With AM05, we obtain for Ga5AlPNAs4 (space group Cm, #8) (remark: doubtful: it includes the strain energy of another functional's geometry) a mixing energy relative to Ga5AlN2As4 and Ga5AlP2As4 in the Cm structure of 22.04 meV atom⁻¹.